DD-PBE0 on HSE06 geometries predicts that vanadium (V, which isn't a vacancy) on Si's site next to interstitial F in 4H-SiC (space group P63mc) (4H polytype, charge +1, spin 1/2, on the quasi-cubic site of Si, about C1 symmetry, nucleus: V with 1 F at 1.85 Å, 4 C at 1.91 to 2.14 Å and 3 Si at 2.52 to 2.57 Å, part of the defect and with the most spin) (remark: not checked against measurements; the sign means little, as η is near 1) has an eQV_zz/h (⁵¹V) of -4.59 MHz.

r2SCAN meta-GGA predicts that an O atom (bonded to 1 In, 1 Ga and 1 Zn; 3.23 Å from the defect) at an O vacancy (charge +2; the missing O was bonded to 2 In and 1 Ga; nearest metals Ga at 2.0 Å, In at 2.2 Å, In at 2.5 Å, Ga at 3.3 Å and Zn at 3.6 Å) in amorphous mixed oxide of indium, gallium and zinc in the atomic proportions 2:1:2 (remark: such values missed their lab check; a learned potential made the glass; includes a lasting rearrangement of the glass) has a C_Q(¹⁷O) of 4.68 MHz and a quadrupole asymmetry parameter η of 0.86.

optB88-vdW//rev-vdW-DF2 predicts that HI/Al-terminated Al₃Ti(110) with an I precoverage of 6.4 nm⁻² (1.4 nm² cell) (remark: the same calculation in rev-vdW-DF2 missed its lab check on clean surfaces; an adsorbed state may be short-lived; the layer has a lower arrangement that the search missed) has an adsorption energy relative to that on the clean surface (positive = destabilized) of 0.00 eV.

HSE06-D3(BJ)//r2SCAN+rVV10 predicts that the reaction Sn* + 4 F* + NMe3(g) → Sn vacancy + SnF4(NMe3)(g) at a top Sn atom (originally bonded to 6 F) on SnF₄(001) slab (1.65 nm² cell) (remark: not checked against measurements) has an overall reaction energy, normalised to the number of atoms removed of 2.59 eV.